Simulation summary

Task: estimate the r²SCANh result for NaNbO₃ (sodium niobate) (R3c, #161).
Answer: formation energy -2.75 eV/atom
In the lab, NaNbO3 (rhombic, Pbcm) shows a formation enthalpy of -1325 kJ/mol (298 K).

Task: estimate the GGA-PBE result for AuCu3-type YIn3 (Pm-3m).
Answer: formation energy -0.43 eV/atom

Task: estimate the r²SCAN+U result for VFe₃O₆ (P-1, #2).
Answer: formation energy -1.86 eV/atom

Task: estimate the r²SCAN result for MgCa₂P₂ (Ibam, #72).
Answer: formation energy -1.20 eV/atom

Q: What does r²SCAN give for FeMnBa₂O₅ (Pma2, #28)?
A: The formation energy is -2.41 eV/atom.

Q: What does r²SCAN give for TlSbF₆ (thallium hexafluoroantimonate) (R-3, #148)?
A: The formation energy is -2.48 eV/atom.

Q: What does GGA-PBE give for VCrCl₆ (R-3, #148)?
A: The formation energy is -1.12 eV/atom.

Task: estimate the r²SCAN result for AlGaCu₂Se₄ (I-4, #82).
Answer: formation energy -0.66 eV/atom

Q: What does r²SCAN+U give for FeCrO₅P (C2/c, #15)?
A: The formation energy is -2.27 eV/atom.

Q: What does LDA give for Hg₂Li₁₀S₇ (Fmm2, #42)?
A: The formation energy is -1.14 eV/atom.

Task: estimate the r²SCAN+U result for CrNaPO₄ (Fdd2, #43).
Answer: formation energy -2.38 eV/atom

Task: estimate the r²SCAN result for Pd₂MnLu₂ (Immm, #71).
Answer: formation energy -0.69 eV/atom

Task: estimate the r²SCAN+rVV10 result for CaCs₂S₂ (R-3m, #166).
Answer: formation energy -1.54 eV/atom

Q: What does r²SCAN give for Sn₆Ni₂K₅As₆ (P3m1, #156)?
A: The formation energy is -0.41 eV/atom.

Task: estimate the r²SCAN result for MnY₂Si₂ (Ibam, #72).
Answer: formation energy -0.62 eV/atom

Task: estimate the r²SCAN+U result for FeO₂ (iron dioxide) (P4₂/mnm, #136).
Answer: formation energy -1.27 eV/atom

Task: estimate the HSE result for Cu₃TaTe₄ (copper tantalum telluride) (P-43m, #215).
Answer: formation energy -0.40 eV/atom

Q: What does HSE give for ScLaN₂ (P4/nmm, #129)?
A: The formation energy is -1.55 eV/atom.

Q: What does r²SCAN give for Mn₄MgTe₅ (P4/nmm, #129)?
A: The formation energy is -0.66 eV/atom.

Q: What does r²SCAN+rVV10 give for LiHoF4 (Cmmm)?
A: The formation energy is -3.92 eV/atom.

Task: estimate the r²SCAN+rVV10 result for antiperovskite Ca3PbO (Pm-3m).
Answer: formation energy -1.80 eV/atom

Task: estimate the r²SCAN result for TcTiSi (Pnma, #62).
Answer: formation energy -0.74 eV/atom

Q: What does GGA-PBE give for VCl₃ (vanadium(III) chloride) (R-3, #148)?
A: The formation energy is -1.30 eV/atom.
Experimentally, VCl3 (BiI3 type, R-3) has a formation enthalpy of -581 kJ/mol, or -1.51 eV/atom.

Task: estimate the GGA-PBE result for zircon-type neodymium chromate(V).
Answer: formation energy -2.59 eV/atom

Task: estimate the r²SCAN result for Sn₄AuCs₅ (P4/n, #85).
Answer: formation energy -0.34 eV/atom

Task: estimate the r²SCAN result for Pb₂Tl₂Mg₉ (P4/mmm, #123).
Answer: formation energy -0.08 eV/atom

Q: What does r²SCAN+U give for ZrNiPr₂O₆ (P2₁/c, #14)?
A: The formation energy is -3.25 eV/atom.

Task: estimate the r²SCAN result for La3SmAl2 (P21/m).
Answer: formation energy -0.30 eV/atom

Q: What does GGA-PBE give for PbPdCa (Pnma, #62)?
A: The formation energy is -0.62 eV/atom.

Q: What does r²SCAN give for Th2SeS3 (Pmc21)?
A: The formation energy is -2.26 eV/atom.

Task: estimate the r²SCAN+rVV10 result for Mg₂Br₃Cl (R-3m, #166) (without spin polarization).
Answer: formation energy -1.48 eV/atom

Task: estimate the r²SCAN+U result for FeAlBO4 (Pnma).
Answer: formation energy -2.62 eV/atom